* α-cristobalite SiO$_{2}$(101) slab terminated with OCH$_{3}$ at 4.9 groups/nm², reaction C-H* + RuO4 → C-(RuO4·H)*, 1.63 nm² supercell, gas pressure 10 Pa: transition-state theory on ωB97M-V//r2SCAN+rVV10 (remark: r2SCAN+rVV10 missed its lab check on sticking probabilities; its electronic state is in doubt) Arrhenius parameter E$_{a}$ for the rate constant from the adsorbed state at 250 °C 0.88 eV, log10(k/s⁻¹) from the adsorbed state at 250 °C 2.6, log10 of the back-reaction rate constant in s⁻¹ at 250 °C -18.8, decadic logarithm of the reaction probability per incident molecule at 250 °C -9.3
* clean Cu(110), reaction MoCl5 → MoCl4* + Cl* at a full inhibitor layer of aniline (bound by aniline → C6H6N* + ½ H2; 3.7 per nm²), less one molecule per cell,, 1.08 nm² supercell, gas pressure 10 Pa: transition-state theory on optB88-vdW//r2SCAN+rVV10 (remark: not checked against measurements; other bonds change too; the inhibitors move aside, over an unknown barrier; with estimated vibrations) Arrhenius parameter E$_{a}$ for the rate constant from the adsorbed state at 400 °C 0.36 eV, log10(k/s⁻¹) from the adsorbed state at 400 °C 10.5, log10 of the back-reaction rate constant in s⁻¹ at 400 °C 11.5, log10 of the one-way (forward) rate per site in s⁻¹ at 400 °C, with no reverse reaction 4.1
* amorphous HfO$_{2}$ with 6.7×10¹⁴ OH/cm², reaction Hf(NMe2)4 → HfC8H24N4(H)* (in which the surface's O-H bond parts, with what it took from the surface in brackets; Hf(NMe2)4 = tetrakis(dimethylamido)hafnium) at a full inhibitor layer of benzoic acid (bound by PhCOOH + OH* → C7H5O2* + H2O; 5.0 per nm²), 1.19 nm² supercell, gas pressure 10 Pa: transition-state theory on optB88-vdW//r2SCAN+rVV10 (remark: not checked against measurements; a surface atom is drawn up, over an unknown barrier; from a constrained structure, not a true saddle; one patch of a glass that a learned potential made; with estimated vibrations) Arrhenius parameter E$_{a}$ for the rate constant from the adsorbed state at 250 °C 3.86 eV, log10(k/s⁻¹) from the adsorbed state at 250 °C -27.3, decadic logarithm of the reaction probability per incident molecule at 250 °C -37.7
* bare TiN(100), reaction MoCl5 → MoCl4* + Cl* at a full inhibitor layer of butanoic acid (bound by nPrCOOH → C4H7O2* + ½ H2; 5.6 per nm²), 1.78 nm² cell, gas at 10 Pa: transition-state theory on r2SCAN+rVV10 (remark: not checked against measurements; an unconfirmed saddle; each molecule is taken to wait as the bound ion; the adsorbed precursor is ionized, so this holds only at about one per cell; with estimated vibrations) Arrhenius parameter E$_{a}$ for the rate constant from the adsorbed state at 400 °C 2.31 eV, log₁₀ of the Arrhenius prefactor for the surface reaction starting from the adsorbed state, in s⁻¹, at 400 °C 10.8, log10(k/s⁻¹) from the adsorbed state at 400 °C -6.5, log10 of the one-way (forward) rate per site in s⁻¹ at 400 °C, with no reverse reaction -7.0
* bare Ru(0001), reaction Ru(tmm)(CO)3 → Ru(tmm)(CO)2* + CO* (Ru(tmm)(CO)3 = tricarbonyl(trimethylenemethane)ruthenium) at a full inhibitor layer of benzoic acid (bound by PhCOOH → C7H5O2* + ½ H2; 1.9 per nm²), less one molecule per cell,, 1.57 nm² cell, gas at 10 Pa: transition-state theory on r2SCAN+rVV10 (remark: not checked against measurements; from a constrained structure, not a true saddle; with estimated vibrations) Arrhenius parameter E$_{a}$ for the rate constant from the adsorbed state at 250 °C 0.25 eV, log₁₀ of the Arrhenius prefactor for the surface reaction starting from the adsorbed state, in s⁻¹, at 250 °C 13.1, log10(k/s⁻¹) from the adsorbed state at 250 °C 10.7, log10 of the back-reaction rate constant in s⁻¹ at 250 °C 9.7, log10 of the one-way (forward) rate per site in s⁻¹ at 250 °C, with no reverse reaction 4.2
* clean W(110), reaction WF6 → WF5* + F* at a full inhibitor layer of acetic acid (bound by AcOH → C2H3O2* + ½ H2; 7.4 per nm²), less one molecule per cell,, 1.48 nm² supercell, gas pressure 10 Pa: transition-state theory on r2SCAN+rVV10 (remark: not checked against measurements; from a constrained structure, not a true saddle; the adsorbed precursor is ionized, so this holds only at about one per cell; the inhibitors move aside, over an unknown barrier; with estimated vibrations) Arrhenius parameter E$_{a}$ for the rate constant from the adsorbed state at 400 °C 2.04 eV, log₁₀ of the Arrhenius prefactor for the surface reaction starting from the adsorbed state, in s⁻¹, at 400 °C 11.0, log10(k/s⁻¹) from the adsorbed state at 400 °C -4.2, log10 of the one-way (forward) rate per site in s⁻¹ at 400 °C, with no reverse reaction -8.3
* Si(110) slab with one H adsorbed on each Si atom of the top layer, reaction Si-H* + MoCl5 → Si-MoCl4* + HCl, 1.25 nm² supercell, gas pressure 10 Pa: transition-state theory on optB88-vdW//r2SCAN+rVV10 (remark: r2SCAN+rVV10 missed its lab check on sticking probabilities; a spin crossing wasn't calculated) Arrhenius parameter E$_{a}$ for the rate constant from the adsorbed state at 250 °C 1.29 eV, log10(k/s⁻¹) from the adsorbed state at 250 °C 2.5, log10 of the back-reaction rate constant in s⁻¹ at 250 °C 10.9, decadic logarithm of the reaction probability per incident molecule at 250 °C -9.0